Simulation summary

Q: What does r2SCAN+rVV10 give for Si2H6/Ge(100)-(2×1) with OH and H on opposite ends of each dimer and every OH on the same side of the row (coverage 0.78 per nm², intact) (remark: at best metastable, as a reacted form is lower in r2SCAN+rVV10)?
A: The shortest nonbonded distance from adsorbate Si to surface O is 2.83 Å, the largest change in Si-H bond length on adsorption is 0.014 Å and the largest change in Si-Si bond length on adsorption is 0.003 Å.